First-principles data

Crystal & Symmetry & Case & Method & Remark & E$_{surf}$ [J/m^2] \\
\hline
LaAgSeTe & R-3m & (11-20) surface, 11.8 Å film & r2SCAN & - & 0.5 \\
Ir-Pt compound Ir$_2$Pt & I4/mmm, tetragonal & (100)-oriented surface, 8.2 Å thick film & HSE06 & doubtful: it includes the strain energy of another functional's geometry & 2.8 \\